Calculated properties

[r2SCAN+D4] antifluorite Li2Se: direction-averaged hole mass mh (harmonic mean) = 0.617 m₀
[LDA] ordered Sc0.5Al0.5N (R-3m): mean atomic volume = 9.5 A^3/atom